With r2SCAN+rVV10, we obtain for the band of the antisymmetric Hf-O stretch of O bonded to C and two Hf (mixed with the skeletal bend at Hf bonded to seven O; one mode per cell) at the reacting site after the step O-H* + Hf(OMe)4 → O-Hf(OMe)3* + MeOH on hydroxylated monoclinic HfO2(-111), with 2.3 terminal OH and 2.3 bridging OH per nm² (1.3 nm² cell) (remark: not checked against measurements; the product may have lower forms; less sure, as it couples to atoms that were held) a per-cell infrared absorption intensity for light polarized normal to the surface of 23 km/mol.

Calculations on the band of the O-H stretch of weakly hydrogen-bonded OH bonded to Si (one mode per cell) at the reacting site after the step O-H* + SiMe3Cl → O-SiMe3* + HCl on a-SiO2 surface at a coverage of 4.1 OH/nm² (computational cell 1.5 nm² in area) with DFT-PBEsol (remark: not checked against measurements; one small patch, and a learned potential made the glass; the product may have lower forms) yield a per-cell infrared absorption intensity for light polarized normal to the surface of 21 km/mol.